{"formula": "SmMoFe11", "sg": "Imm2", "xc": "DFT-r2SCAN", "remark": "4f moments left out", "largest atomic moment [μB]": 2.96, "magnetisation [T]": 1.74, "size of the spin polarisation at Fermi level [%]": 3, "lead of parallel spins over the best other order [meV per magnetic atom]": 63}